DFT results

Q: What does HSE06 ΔSCF on r2SCAN+rVV10 geometries give for a Hf atom (in C6H18HfN3O3; bonded to 3 N and O, and to 2 O of the surface) of the adsorbed product of the step O-Hf(NMe2)3* + O3 → O-Hf(NMe2)2(NMeCH2-OOOH)* (earlier: Hf(NMe2)4 binds at O-H and loses NMe2 as HNMe2) on HfO₂(1̄11) (monoclinic, hydroxylated, 2.3 terminal OH nm⁻² + 2.3 bridging OH nm⁻²) (at a coverage of 0.76/nm²) (remark: its lab check passed, but had no case like this; the product may have lower forms; less sure for a transition metal in a compound)?
A: The ΔEB(Hf 4f7/2) relative to the substrate line is -0.69 eV.